Calculated properties

amorphous In-Ga-Zn oxide (In:Ga:Zn = 5:1:3), In atom (bonded to 5 O; to 6 O without the defect; 3.08 Å from the defect) at interstitial H (charge +1; as a hydroxyl; nearest metals Zn at 2.3 Å, Zn at 2.4 Å, Zn at 2.6 Å, In at 2.8 Å and Zn at 3.0 Å) / DFT (r2SCAN) (remark: not checked against measurements; a learned potential made the glass; without the cell's charged background, about 0.2 eV higher per unit of positive charge; with the core hole its sign may differ) / initial-state contribution to the In 1s binding energy shift from the average over In atoms in the defect-free film -0.24 eV / initial-state In 1s core-level binding energy shift relative to the same atom in the defect-free structure 0.17 eV
indium zinc oxide (amorphous, 2 In per 1 Zn), In atom (bonded to 5 O; 3.66 Å from the defect) at an O vacancy (charge 0; the missing O was bonded to 3 In and 1 Zn; nearest metals In at 1.6 Å, In at 2.1 Å, In at 2.4 Å, Zn at 2.7 Å and In at 3.7 Å) / DFT (r2SCAN) (remark: not checked against measurements; a learned potential made the glass; it may ionize in a larger cell; with the core hole its sign may differ) / initial-state contribution to the In 1s binding energy shift from the average over In atoms in the defect-free film -0.19 eV / initial-state In 1s core-level binding energy shift relative to the same atom in the defect-free structure 0.02 eV